| crystal | system | functional | remark | result |
|---|---|---|---|---|
| aqueous cleavage of the Si-N bond of SiCl(OH)2-NHSiH3 (a cluster model of nitride with leftover Cl) by HO2⁻ (keeping its O-O bond) | 1 M etchant, 3 more waters treated explicitly, associative channel | ωB97M-V/SMD//B3LYP-D4 | this method missed its lab check; the change with temperature is unreliable; ωB97M-V's Si-N barriers are far below those from measured etch rates | maximum Gibbs energy rise from the reactants or any minimum to a later transition state at 80 °C 65.9 kJ/mol; log10(k_Eyring/s⁻¹) per bond at 80 °C with 1 mol/L etchant 3.1 |
| rutile TiO2 codoped with 1 W_Ti and 2 N_O per 16 f.u. | most favourable arrangement found, vanishing stress tensor, Fmm2, reference rutile cell axes with a ≤ b | LDA | not checked against measurements; the cell is polar, so this may be a frozen ferroelectric's response; undoped rutile TiO2 comes out much too soft; includes local shifts around the defects | P_ionic from formal oxidation states 11.4 μC cm⁻² |